Crystal, Space group, System, Method, Remark, Result
(001)-oriented LaZrAs surface, #129, 8.2 Å film, DFT-HSE06, -, "near-Fermi-level density of states (DOS, window half-width ≈ 0.2 eV) 0.898 states/eV per atom"
Cu3AsSe4, I-42m, "W substituting for Cu (site 2 of 2), 1 in 12", vdW-DF3-opt2, -, substitution energy 0.96 eV
(100)-oriented CrPd8 surface, #139, 8.2 Å film, DFT-HSE06, not the ground state, magnetization M 0.17 μB/atom
TaNb2MoAs4, P1, -, DFT-r2SCAN, -, calculated band gap 0.00 eV
(10-10)-oriented UAu2 surface, #191, 8.3 Å film, rVV10, not the ground state, magnetization M 1.14 μB/atom
InSeO3F, #11, "point defect As_O (2-fold site), 1 in 12", DFT-r2SCAN, -, calculated widest gap in the density of states around EF 1.171 eV; calculated E_LUMO − E_HOMO 1.171 eV
Ra2CaWO6, Fm-3m, "(110) surface, 6.0 Å film", DFT-HSE06, -, calculated band gap 3.62 eV
La6Pd12PtZn4, #38, close pair, r2SCAN+rVV10, -, "near-Fermi-level density of states (DOS, window half-width ≈ 0.4 eV) 0.381 states/eV per atom"
Cs2NaMnH6, #164, "neutral point defect V_Cs, 30-atom cell", AM05, -, net spin magnetic moment per cell 7 Bohr magnetons; max. atomic spin moment ms 2.256 Bohr magnetons
Ni2ZnAl2, #127, -, BLYP, -, "near-Fermi-level density of states (DOS, window half-width ≈ 0.4 eV) 0.246 states/eV per atom"
ZrNiCuAl, #187, -, optB86b-vdW, -, "near-Fermi-level density of states (DOS, window half-width ≈ 0.4 eV) 0.597 states/eV per atom"
InGa4P2Sb3, Cm, "Pb substituting for Ga (next to 1 P and 3 Sb), 1 in 12", r2SCAN+SOC, doubtful: it includes the strain energy of another functional's geometry, substitution energy 1.63 eV
CaRh3Sn2, #183, "point defect Sr_Ca, 1 in 6", DFT-PBEsol, -, substitution energy 0.06 eV
Nb7Ir6, #166, -, DFT-PBEsol, -, cell volume per atom 16.2 Å³ per atom
(11-20)-oriented In4AlN3P2 surface, #160, 7.3 Å film, DFT-r2SCAN, -, E_vac − E_VBM 5.27 eV
(0001)-oriented Co surface, #166, 6.7 Å film, DFT-r2SCAN, -, avg. NN distance rNN 2.303 angstrom; vertical distance between the film's topmost and bottommost nuclei 5.553 angstrom; shortest interatomic distance 2.251 angstrom
GaI2, C2, "(100) surface, 12.4 Å film", DFT-HSE06, -, E_vac − E_VBM 6.99 eV
TaTi2Mo5, #131, -, LAK, doubtful: it includes the strain energy of another functional's geometry, formation enthalpy -0.04 eV per atom
Pb2Cd2S3Te, Cm, "(010) surface, 4.1 Å film", DFT-r2SCAN, "doubtful: the cells may differ in a second way, such as a distortion that only some of them made, so their differences needn't come from the stated change", surface energy σ 0.19 J/m2
Ge2PtS2Te2, -, "neutral point defect V_Pt in a sheet, 35-atom cell", DFT-HSE06, -, electron affinity (EA) 5.20 eV
Ga3AlSb4, #115, -, DFT-HSE06, -, calculated widest gap in the density of states around EF 1.021 eV; calculated E_LUMO − E_HOMO 1.021 eV
PuCl3, #176, "neutral point defect He_i, 24-atom cell", DFT-HSE06, -, net spin magnetic moment per cell 30 Bohr magnetons; max. atomic spin moment ms 4.976 Bohr magnetons
(100)-oriented HfPd4In3 surface, #139, 11.6 Å film, HISS, -, calculated band gap 0.00 eV
ZrPtSSe3, -, "point defect In_Zr in a sheet, 1 in 6", MACE-MPA-0+D3(BJ) (machine-learned potential), -, substitution energy 2.79 eV
Ta3CN2, #187, -, vdW-DF3-opt2, -, "near-Fermi-level density of states (DOS, window half-width ≈ 0.4 eV) 0.380 states/eV per atom"
RbScTe2, R-3m, "Bi substituting for Te, 1 in 14", DFT-HSE06, -, calculated widest gap in the density of states around EF 1.243 eV; calculated E_LUMO − E_HOMO 0.000 eV
K2InGaS4, #7, -, DFT-PBEsol, -, electron effective mass 0.34 m_0
In8TeS2Se5, P3m1, "Cl substituting for S (site 1 of 2), 1 in 6", r2SCAN+D3(BJ), -, a-axis lattice constant 4.048 angstrom; unit-cell parameter c 33.68 angstrom; ⟨d⟩ from the doped site to its 3 NNs 2.726 angstrom; ΔV/V (per-atom volumes) 0.972 %
(100)-oriented Fr2MoOCl5 surface, #107, 7.3 Å film, r2SCAN+D3(BJ)-ATM, -, max. atomic spin moment ms 0.465 Bohr magnetons
CuCoS2, -, "(11-20) film, about 12 Å thick (on the ordered crystal's own axes), with Zn for the outermost Co", DFT (LDA), -, electron work function 5.30 eV
(110)-oriented ZrRh5Al4 surface, #123, 8.4 Å film, DFT-PBEsol, -, surface energy σ 2.17 J/m2
(101)-oriented Mg5Zr4 surface, #139, 7.6 Å film, SevenNet-l3i5 (machine-learned potential), -, surface energy σ 1.00 J/m2